[r2SCAN+rVV10] amorphous Al3O3N, one N2 molecule, at one cell's bottleneck, in a ring of 6 Al and 6 O atoms, centred 0.77 Å from the nearest atom of the undisturbed glass, closest contact N to Al 1.92 Å (remark: not checked against measurements; a learned potential made the glass; bonds of the glass change; for the intact gas, which may also react with the glass; a lower path may be missing): permeation barrier (highest point on the lowest-barrier path through the glass, relative to the free gas) = 4.84 eV, diffusion activation energy ED (maximum along the most favourable pathway through the glass, measured from the most stable site) = 3.78 eV, zero-point vibrational energy correction to the permeation barrier height = 0.07 eV
[r2SCAN+rVV10] borosilicate glass with four B to 15 Si (modelled as Si30B8O72), one HF molecule, at one cell's bottleneck, in a ring of 6 Si, 1 B and 7 O atoms, centred 2.13 Å from the nearest atom of the undisturbed glass, closest contact H to O 1.59 Å (remark: not checked against measurements; the glass is a bond-switching model; one of the path's saddles is unconfirmed, so the barrier may be too low): permeation barrier (highest point on the lowest-barrier path through the glass, relative to the free gas) = -0.03 eV, diffusion activation energy ED (maximum along the most favourable pathway through the glass, measured from the most stable site) = 0.56 eV, zero-point vibrational energy correction to the permeation barrier height = 0.08 eV
[rev-vdW-DF2 on r2SCAN+rVV10 geometries] glassy MgSiO₃, one H2O molecule, diffusion bottleneck in a single cell, its center 1.51 Å from the closest atom of the guest-free glass, closest contact d(H–O) = 1.69 Å (remark: not checked against measurements; a learned potential made the glass; for the intact gas, which may also react with the glass; the gas reacts beyond the saddle; one of the path's saddles is unconfirmed, so the barrier may be too low; a lower path may be missing; the top is approximate, as no saddle converged): permeation barrier (highest point on the lowest-barrier path through the glass, relative to the free gas) = 1.69 eV, diffusion activation energy ED (maximum along the most favourable pathway through the glass, measured from the most stable site) = 3.00 eV
[r2SCAN+rVV10] glassy HfAl₂O₅, one Ne atom, at one cell's bottleneck, in a ring of 2 Al, 2 Hf and 4 O atoms, centred 1.65 Å from the nearest atom of the undisturbed glass, closest contact Ne to Al 2.11 Å (remark: not checked against measurements; a learned potential made the glass; bonds of the glass change): permeation barrier (highest point on the lowest-barrier path through the glass, relative to the free gas) = 2.82 eV, diffusion activation energy ED (maximum along the most favourable pathway through the glass, measured from the most stable site) = 2.34 eV, zero-point vibrational energy correction to the permeation barrier height = 0.05 eV